At the DFT (r2SCAN) level, MgCoNiSn (F-43m) shows a L* value of 72, a CIELAB a* of 1, a CIELAB yellow-blue coordinate b* of -3 and a C* of 3. At the DFT (r2SCAN) level, Zr(PO4)F (C2/c, no. 15) shows an elastic constant C11 of 250 GPa, an elastic constant C12 of 43.9 GPa, an elastic constant C13 of 92.3 GPa, an elastic constant C22 of 43.4 GPa, an elastic constant C23 of 8.6 GPa and an elastic constant C33 of 143 GPa. At the DFT (r2SCAN) level, Y4NiCu3 (Pm, no. 6) shows an elastic constant C46 of 1.5 GPa. At the DFT (r2SCAN) level, Ba5InAl5 (P-6m2) shows a Ba 5d PDOS at EF (states/eV/Ba atom) of 0.47, an In 5s PDOS at EF (states/eV/In atom) of 0.007, an In 5p PDOS at EF (states/eV/In atom) of 1.26 and an Al 3p PDOS at EF (states/eV/Al atom) of 0.33. At the r²SCAN+U level, Fe9Ti3O16 (P-1) shows a magnetic moment per atom of 0.07 μ_B/atom. At the DFT (r2SCAN) level, ScZnAl2 (Cmcm) shows a reflectivity for light of wavelength 450 nm of 54 %, a reflectivity for light of wavelength 550 nm of 60 %, a reflectivity for light of wavelength 633 nm of 60 % and a reflectivity for light of wavelength 650 nm of 60 %. At the DFT (r2SCAN) level, ScPdAu6 (C2/m, no. 12) shows an average QTAIM charge of Sc of 1.74 e, an average QTAIM charge of Pd of 0.05 e and an average QTAIM charge of Au of -0.30 e. At the DFT (r2SCAN) level, ScInS2 (R-3m, no. 166) shows a Vzz(Sc) of 0.25 ×10²¹ V/m², an electric field gradient asymmetry η at the scandium nucleus of 0.00, a magnitude of e²qQ/h at the Sc site of 1.36 MHz, a highest Sc NQR frequency of 0.291 MHz, a Vzz(In) of -3.06 ×10²¹ V/m² and an electric field gradient asymmetry η at the indium nucleus of 0.00. According to r²SCAN+U, FrNi(CO3)2 (R-3) has a C–O nearest-neighbor distance of 1.28 Å, a Ni–O nearest-neighbor distance of 2.03 Å and a Fr–O nearest-neighbor distance of 3.10 Å. According to r²SCAN+rVV10, Ag2InPaI8 (P-1) has an energy above the convex hull of 55 meV atom⁻¹, a cohesive energy of 2.96 eV atom⁻¹, a crystallographic density Dx of 5.44 g/cm^3 and a DFT+SOC formation energy of -0.664 eV atom⁻¹. At the DFT (r2SCAN) level, Zr2IrPt (Pmc2_1, no. 26) shows an elastic constant C44 of 38.2 GPa, an elastic constant C55 of 75.2 GPa and an elastic constant C66 of 63.9 GPa. At the DFT (r2SCAN) level, ZrTa(PO4)3 (R3c, no. 161) shows an electron DOS mass mde of 7.8 m0, an effective density of states in the conduction band at room temperature of 5.5e+20 cm⁻³, a CB1–CB2 separation of 0.00 eV, a mh* of 5.9 m0, a valence band DOS mass of 14 m0 and a VB effective density of states at room temperature of 1.3e+21 cm⁻³. At the hybrid DFT (HSE06) level, RbCrP2S7 (C2, no. 5) shows a calculated minimum direct energy gap of 3.13 eV. According to r²SCAN+rVV10, K3Sc2UTe6 (C2/m, no. 12) has a Vzz(Sc) of -0.23 ×10²¹ V/m², an electric field gradient asymmetry η at the scandium nucleus of 0.32, a magnitude of e²qQ/h at the Sc site of 1.21 MHz and a highest Sc NQR frequency of 0.257 MHz. According to DFT (r2SCAN), SrGa2O(BO3)2 (R32) has an effective mass of electrons of 0.56 m0. At the r²SCAN+rVV10 level, C14H14F2N2NiO10S2 (P-1, no. 2) shows a calculated minimum direct energy gap of 2.99 eV. At the r²SCAN shifted to the HSE06 gap level, Sr2CaPuO6 (P21/c) shows a RI (long-wavelength limit) of 1.98, an electronic contribution to the dielectric constant of 3.90, a n(589 nm) of 2.03, a zero-frequency electronic birefringence Δn(0) of 0.030, a birefringence at a wavelength of 589 nm of 0.038 and a direct absorption onset at α = 1 μm⁻¹ of 2.91 eV. At the r²SCAN+rVV10 level, PuSnAsO (R-3m, no. 166) shows a Pu–O nearest-neighbor distance of 2.31 Å and a Sn–As nearest-neighbor distance of 2.72 Å. According to DFT (r2SCAN), Sc3Zr3FeSb2 (P-62m, no. 189) has a Sc 3d PDOS at EF (states/eV/Sc atom) of 0.70, a Zr 4d PDOS at EF (states/eV/Zr atom) of 0.90, a Fe 3d PDOS at EF (states/eV/Fe atom) of 0.36, a Sb 5s PDOS at EF (states/eV/Sb atom) of 0.003 and a Sb 5p PDOS at EF (states/eV/Sb atom) of 0.10. According to DFT (r2SCAN), ScPt2Si3 (C2/m, no. 12) has a mean ε2 over 800–2500 nm (interband only, no Drude term) of 23. According to r²SCAN with spin–orbit coupling, SrY2PdO6 (P2_1/c, no. 14) has a r2SCAN+SOC band gap of 2.06 eV. According to DFT (r2SCAN), YCuZnGe2 (I-4m2, no. 119) has a Ge 4s orbital occupancy per atom of 1.4, a centre of gravity of the occupied Ge 4s states with respect to the Fermi energy of -9.75 eV, a Ge 4p orbital occupancy per atom of 3.4 and a centre of gravity of the occupied Ge 4p states with respect to the Fermi energy of -4.00 eV. At the r²SCAN+U level, NaUSiO5 (C2/c, no. 15) shows an electron DOS mass mde of 10 m0, an effective density of states in the conduction band at room temperature of 8.1e+20 cm⁻³, a spacing of the two lowest conduction bands in the spin channel of the CBM of 0.04 eV, a valence band DOS mass of 46 m0, a VB effective density of states at room temperature of 7.7e+21 cm⁻³ and a ΔE to next VB (same spin) of 1.02 eV. At the DFT (r2SCAN) level, MgZr6Zn2 (C2/m, no. 12) shows a Re(ε) at 633 nm of -0.43 and a dielectric loss factor ε″ at 633 nm wavelength of 23.